First-principles data

## CoCu2Sr2O2S2 (space group I4/mmm, No. 139)
r²SCAN results
ω_max: 625 cm⁻¹
highest longitudinal-optic mode frequency at the Brillouin zone centre: 584 cm⁻¹
mean vibrational frequency: 200 cm⁻¹
Debye temperature θ_D from the average phonon frequency: 384 K
maximum phonon gap width Δω_max: 0 cm⁻¹
energy of zero-point lattice vibrations: 37.2 meV/atom

## In2Te3 (space group I41md, No. 109)
r²SCAN results
powder SHG coefficient: 9.35 pm/V
largest second-harmonic generation d coefficient for all-parallel polarisations: 18.8 pm/V
Miller's ratio: 0.054 pm/V